DFT results

## SiSbBr (space group P3m1)
rev-vdW-DF2 results
formation enthalpy: 0.0 eV per atom

## cubic sodium orthoantimonate (space group I-43m)
revPBE results
effective mass of electrons: 0.41 m_0

## TaFe6Si6 (space group Cmmm)
DFT-PBE results
remark: doubtful
magnetization M: 0.0 Bohr magnetons per atom

## Li18Sn5Si3 (space group P3m1)
DFT-PBEsol results
remark: doubtful: it includes the strain energy of another functional's geometry
formation enthalpy: -0.3 eV per atom

## Cd2VAsO7 (space group C2/m), C2/m order with 0% unlike pairs
PBEsol+U results
remark: doubtful: it includes the strain energy of another functional's geometry
energy relative to the Cm ordering: 11.11 meV per atom

## ZrSe (space group P63/mmc)
DFT-PBEsol results
crystallographic density D_x: 7.328 g/cc
⟨d_NN⟩: 2.725 Å
unit-cell parameter a: 3.475 Å
c: 7.376 Å
mean bond length between the Zr site and its 6 nearest neighbours: 2.725 Å

## trigonal Pt2AuCuAl12 (space group P3m1), at 20 GPa
DFT-r2SCAN results
theoretical bandgap energy: 0.0 eV

## Hg5S3Se2 (space group R3m), +2% biaxial strain in the (0001) plane, other dimensions held
Stillinger-Weber (force field) results
ΔE vs. the undeformed cell: 8.909 meV per atom
mean in-plane stress (negative in compression): 2.625 GPa

## monoclinic HZO (space group Pc), +2% uniaxial strain along [010]
DFT (LDA) results
mean atomic volume: 11 A^3/atom

## rhombohedral RuPt2NiSi2 (space group R-3m), at 10 GPa
optB86b-vdW results
theoretical bandgap energy: 0.0 eV

## HfVO4 (space group P-4m2)
MACE-MPA-0 (machine-learned potential) results
min. optical phonon freq. at Γ (imag. as negative): -170.9 cm^-1

## AlGe2TaO6 (space group Fm-3m), at 8 GPa
DFT (LDA) results
unit-cell parameter a: 7.497 Å
crystallographic density D_x: 7.080 g/cc
⟨d_NN⟩: 1.999 Å
shortest bond length from Ge to its first coordination sphere: 2.651 Å
maximum first-shell bond length around germanium: 2.651 Å
relative volume change: -3.435 %

## cubic Cs2RbCrF6 (space group Fm-3m)
PBE+U results
formation enthalpy: -3.1 eV per atom

## monoclinic Na2Cr6O13 (space group C2/m)
PBE+U results
theoretical E_g sampled on the k-grid (possibly larger than the full-zone gap, set to 0 when less than 0.1 eV): 0.00 eV

## trigonal SrGeMoO6 (space group P312), -2.25% biaxial strain in the (11-20) plane
PET-OMAD-S+D3(BJ) (machine-learned potential) results
ΔE vs. the undeformed cell: 5.942 meV per atom
mean in-plane stress (negative in compression): -3.230 GPa

## cubic YPt3B (space group Pm-3m)
SCAN results
electronic density of states near the Fermi level (within about 0.2 eV): 0.533 states/eV per atom

## orthorhombic WTiO4 (space group Cmmm)
PET-OMat-S (machine-learned potential) results
remark: doubtful: it relaxed to a cell whose proportions differ from the given one's by over 8%; without LO-TO splitting
top zone-centre optical mode: 740 cm^-1

## cubic barium fluoride, -3% biaxial strain in the (110) plane
revTPSS results
min. optical phonon freq. at Γ (imag. as negative): 184.5 cm^-1

## orthorhombic HfGe2SiO8 (space group Pmmm), on the lattice of HfSn2SiO8
DFT-r2SCAN results
effective mass of electrons: 0.23 m_0

## molybdic oxide, nanosheet
revPBE results
valence band maximum below the vacuum level: 8.4 eV

## monoclinic Sr2Hf2Pb2Bi (space group Cc)
rev-vdW-DF2 results
remark: doubtful: it includes the strain energy of another functional's geometry
formation enthalpy: -0.2 eV per atom

## rhombohedral Zn2GeSnO6 (space group R3)
MACE-MPA-0+D3(BJ) (machine-learned potential) results
modulus of rigidity (Hill average): 49.56 GPa
VRH Young's modulus: 134.9 GPa
c11: 300.1 GPa
c12: 146.7 GPa
c13: 92.43 GPa
c33: 226.2 GPa

## tetragonal HfTiZr2O8 (space group P-42m), -2% uniaxial strain along [001]
optB88-vdW results
mean atomic volume: 11 A^3/atom

## hexagonal Fe7Sn4 (space group P-6m2)
PET-OMat-S (machine-learned potential) results
formation enthalpy: 0.2 eV per atom